RPBE run on WO3 [Pm-3m], N substituting for O, 1 in 24 (remark: doubtful: it includes the strain energy of another functional's geometry) finished: substitution energy E_sub = 4.61 eV
LAK run on In5AlSb6 [P1], Cd on the In site (CdIn) (site 1 of 5), 1/10 substitution (remark: doubtful: it includes the strain energy of another functional's geometry) finished: substitution energy E_sub = 0.70 eV
GGA-PBE run on SrCa2Cu3O6 [P2/m], N on the O site (NO) (site 1 of 2), 1/12 substitution finished: substitution energy E_sub = 4.39 eV
GGA-PBEsol run on Hf3TiN4 [Pm-3m], V substituting for Ti, 1 in 4 finished: substitution energy E_sub = 1.65 eV
GGA-PBE run on epsilon-AuSn2, Sb on the Sn site (SbSn) (site 1 of 2), 1/16 substitution finished: substitution energy E_sub = 0.07 eV
PET-MAD-S 1.6 (machine-learned potential) run on Ti4InAlC2 [P-6m2], B substituting for C, 1 in 8 finished: substitution energy E_sub = 1.59 eV
SevenNet-l3i5 (machine-learned potential) run on HfZrSi2S2 [P4mm], Sn substituting for Zr, 1 in 4 finished: substitution energy E_sub = 4.06 eV
GGA-PBEsol run on SrAlSi [P-6m2], Sb on the Si site (SbSi), 1/8 substitution finished: substitution energy E_sub = 0.00 eV
PBE+D3(BJ) run on SnPtS3Se [Pm], V substituting for Sn, 1 in 4 finished: substitution energy E_sub = -0.11 eV
MACE-MPA-0 (machine-learned potential) run on ordered Mg0.625Hg0.375 [P6_3/mcm], Ga on the Hg site (GaHg), 1/12 substitution finished: substitution energy E_sub = 0.22 eV
MACE-MPA-0 (machine-learned potential) run on BiSbS3, Sn on the Bi site (SnBi) in a sheet, 1/4 substitution finished: substitution energy E_sub = 0.13 eV
GGA-PBEsol run on PtNiSi2 [P4mm], Co substituting for Pt, 1 in 8 finished: substitution energy E_sub = -0.20 eV
PET-MAD-S 1.6 (machine-learned potential) run on In2GaAsSb2 [Pmn2_1], Se on the As site (SeAs), 1/4 substitution finished: substitution energy E_sub = -0.21 eV
MACE-MPA-0 (machine-learned potential) run on strontium gallium tantalate (Sr2GaTaO6) [I4/m], N on the O site (NO) (6-fold site), 1/24 substitution finished: substitution energy E_sub = 4.21 eV
MACE-MPA-0 (machine-learned potential) run on GaBN2 [P3m1], Sn on the Ga site (SnGa) (site 1 of 3), 1/12 substitution finished: substitution energy E_sub = 3.28 eV
GGA-PBE run on CuIn2Al3O8 [P1], Ga substituting for In (site 2 of 2), 1 in 4 finished: substitution energy E_sub = -0.70 eV